First-principles data

We ran r2SCAN+rVV10 on the (001) surface of Bi3O2S3 (I4/mmm) (ending in S over Bi) and found that its outer atoms move out from slab middle (S) is -0.03 Å.

We ran HSE06 on the boron–vacancy pair in cubic diamond (carbon) and found that its net spin moment (charge +1) is 0 μB, its net spin moment (charge 0) is 1 μB, its net spin moment (charge -1) is 2 μB and its net spin moment (charge -2) is 1 μB.

We ran r2SCAN with HSE06 band edges on tin incorporated on the gallium sublattice in MgGaF₅ (C222₁) and found that its unpaired electrons (charge +1) is 0.00, its unpaired electrons (charge 0) is 1 and its unpaired electrons (charge -1) is 0.00.

When antisite mercury on the cadmium sublattice in ordered Hg₀.₅Cd₀.₂₅Zn₀.₂₅S (I4̄2m) (in the growth limit that most favours this defect) is calculated with r2SCAN with HSE06 band edges, the formation energy with Fermi level at valence band top (charge +2) is 0.12 eV and the formation energy with Fermi level at valence band top (charge 0) is 0.06 eV.

When a (103) slab of Ba₂Cu₃O₄Cl₂ (I4/mmm) (terminated by Cu over O₂Cl and, on the other side, terminated by O₂Cl over Ba) is calculated with r2SCAN, the mean surface energy is 0.60 J/m² and the mean tensile surface stress averaged over directions is 0.1 N/m.

When Cl on O's site in SrAu2O4 (I41/a) (in equilibrium with the phases into which the crystal would decompose) is calculated with r2SCAN with HSE06 band edges, the formation energy with Fermi level in mid gap is 2.52 eV.

When the (100) surface of Cs3SbS4·H2O (P21/c) (ending in S over Cs) is calculated with r2SCAN+rVV10, the surface energy is 0.26 J/m2.

We ran DD-RSH-CAM on antisite magnesium on the cadmium sublattice in Mg₂CdS₃ (Fdd2) and found that its transition level above valence band (+2/0) is 0.64 eV and its transition level below conduction band (+2/0) is 3.83 eV.

We ran HSE06 on chromium incorporated on the dysprosium sublattice in C-type dysprosia (Wyck. 8a, frac. coords. 0 0 0) and found that its emission width at 300 K (electron capture at charge +1) is 0.70 eV.

When interstitial carbon in B₂CS (I4̄2d) is calculated with HSE06 (remark: further charges may be stable), the transition level above valence band (+1/0) is 0.91 eV and the transition level below conduction band (+1/0) is 1.31 eV.

When a neutral nickel vacancy in Zr₄Ni₂H₉ (P1̄) (2i, frac. coords. 0.15 0.85 0.65, μ_Ni at the Ni-rich limit) is calculated with r2SCAN, the formation energy is 1.46 eV.

When a sulfur vacancy in ordered Hf₀.₇₅Zr₀.₂₅S₂ (R3̄m) (18h site at (0.17, 0.83, 0.09), under the most favorable growth conditions for the defect) is calculated with r2SCAN+rVV10 with HSE06 band edges (remark: further charges may be stable), the formation energy with Fermi level at valence band top (charge +2) is -0.52 eV, the formation energy with Fermi level at valence band top (charge +1) is 1.09 eV and the formation energy with Fermi level at valence band top (charge 0) is 2.77 eV.

When a (001) slab of C₂H₈Cl₂CuN₄ (C2/c) (terminated by NCl over Cu) is calculated with r2SCAN+rVV10, the moment within spheres of topmost atoms (Cu) is 0.48 μB.

We ran r2SCAN+rVV10 on Ag₂PbIrBr₈ (P2/m) and found that its nearest neighbours (Ir–Br) is 2.46 Å, its nearest neighbours (Ag–Br) is 2.74 Å and its nearest neighbours (Pb–Br) is 3.01 Å.

We ran r2SCAN on strontium dissolved at low concentration in Mn₃Pd₅ (Cmmm) (remark: it replaces Mn; with a chemical potential of -0.88 eV for the replaced atom) and found that its heat of solution from its element is 0.23 eV.

We ran r2SCAN on a (001) slab of TlTaS₃ (Pnma) (terminated by S over Tl, from the bulk band edges) and found that its ionization energy is 5.60 eV.